crystal; symmetry; system; theory; calculated E_gap [eV]; experiment
Ga₇P₄Sb₃; R3m; -; r2SCANh; 0.21; -
ordered Cs₀.₂₅K₀.₇₅H; I4/mmm; -; LDA; 2.20; -
Li2BaP2; I4/mmm; -; HSE06; 0.79; -
Be2Sn2P3As; C2; -; DD-r2SCANH; 1.52; -
BaSrAuGe; R3m; on the lattice of BaSrCuGe; HISS; 0.00; -
VF2Cl2; P2/c; -; HISS; 3.28; -
NbSi₃CGe₃; R3m; -; HSE06; 0.00; -
barium tin lead germanide (Ba₆Sn₂PbGe₃); C2; -; HSE06; 0.00; -
Zr₄Si₂CN; P3̄m1; (0001)-plane biaxial strain: -2.25%, cell clamped out of plane; HSE06; 0.00; -
silver manganese indium selenide (AgMnInSe₃); P1; -; HSE06; 1.21; -
OsPSb; Pmn21; -; r2SCAN; 0.54; -
rhombohedral germanium telluride; -; sheared by +1.5% between the [0001] and [11̄00] axes; HSE06; 0.71; unstrained GeTe (R3m): optical gap 0.8 eV (crystalline, approximate absorption edge, probably Burstein-shifted above the true gap)